DFT results

When Sb substituting for Ge in MnGeO3 (C2/c) (1 in 8) is calculated with PBEsol (remark: not the ground state), the theoretical HOMO-LUMO gap is 0.128 eV.
When Cd2Hg2SeTe3 (Pm, No. 6) is calculated with PBEsol, the theoretical HOMO-LUMO gap is 0.000 eV.
We ran r2SCAN+rVV10 on Pb3SnSe2Te2 (P4mm, No. 99) and found that its theoretical HOMO-LUMO gap is 0.183 eV.
We ran PBEsol on a Sb_i (q = 0) center in InGa7PSb7 (Cm, No. 8) (32-atom cell) (remark: doubtful: it relaxed to a cell whose proportions differ from the given one's by over 8%) and found that its theoretical HOMO-LUMO gap is 0.000 eV.
We ran r2SCAN on a Mo_Zr center in Zr3Au2Al (Fd-3m, No. 227) (1 in 12) and found that its theoretical HOMO-LUMO gap is 0.000 eV.
When a Cu_i (q = 0) center in In2Ga3As4Sb (Cm, No. 8) (30-atom cell) is calculated with optPBE-vdW, the theoretical HOMO-LUMO gap is 0.000 eV.
When a Li_Ge center in stannite-type Cu2ZnGeSe4 (1 in 4) is calculated with HSE06 (remark: doubtful: a missing or small moment may come from starting with too little spin, or none), the theoretical HOMO-LUMO gap is 0.000 eV.
When an Y_Sc center (site 1 of 4) in Sc7InN8 (P4/mmm, No. 123) (7.14% Y) is calculated with BEEF-vdW, the theoretical HOMO-LUMO gap is 0.186 eV.
When a Zr_Cd center in chalcopyrite CdGeAs2 (1 in 8) is calculated with LDA (remark: doubtful: the moment doesn't fit the electron count, so bands are partly filled on this k-mesh), the theoretical HOMO-LUMO gap is 0.000 eV.
We ran TM on Fe substituting for Cr in CrMnO4 (Cmcm) (1 in 6) (remark: not the ground state) and found that its theoretical HOMO-LUMO gap is 0.000 eV.
We ran TM on C substituting for N (next to 5 Sc and 1 Y) in YScN2 (C2/m) (1 in 16) and found that its theoretical HOMO-LUMO gap is 0.000 eV.
When a Si_Bi center in Ba2SrNBi (P2/m, No. 10) (1 in 6) is calculated with HSE06, the theoretical HOMO-LUMO gap is 0.000 eV.
We ran LDA on Ru substituting for Sn in stannite Cu2CdSnSe4 (I-42m) (1 in 4) and found that its theoretical HOMO-LUMO gap is 0.022 eV.
We ran DD-PBE0 on a neutral Mg vacancy in Sr2MgS3 (P-3m1) (24-atom cell) and found that its theoretical HOMO-LUMO gap is 0.000 eV, its cell spin magnetic moment is 1.987 Bohr magnetons and its largest on-site spin moment is 0.192 Bohr magnetons.
We ran HSE06 on vanadium incorporated on the Ti sublattice in BaTiN2 (P4/nmm, No. 129) (1 in 8) and found that its theoretical HOMO-LUMO gap is 1.286 eV, its cell spin magnetic moment is 1 Bohr magnetons and its largest on-site spin moment is 0.758 Bohr magnetons.
When a V_Br (q = 0) center in Cs2InCrBr6 (Fm-3m, No. 225) (30-atom cell) is calculated with PBEsol (remark: not the ground state), the theoretical HOMO-LUMO gap is 0.068 eV.